- NbCuIn (I4mm): DFT (r2SCAN) stiffness matrix element C11 224 GPa, stiffness matrix element C12 93.5 GPa, stiffness matrix element C13 111 GPa, stiffness matrix element C33 183 GPa, stiffness matrix element C44 95.2 GPa, stiffness matrix element C66 48.8 GPa
- La4Bi2SbSe (P2/m): r2SCAN+rVV10 imaginary dielectric function ε2 (interband only) at 3 eV 11, imaginary dielectric function ε2 (interband only) at 5 eV 8.9
- BaMnZnP (P4/nmm): r2SCAN+rVV10 imaginary dielectric function ε2 (interband only) at 3 eV 7.6, imaginary dielectric function ε2 (interband only) at 5 eV 7.2
- Cs3RbCr2Br9 (P-3m1): r2SCAN+U+rVV10 electron effective mass in the ab plane 0.92 m0, c-axis electron effective mass 1.5 m0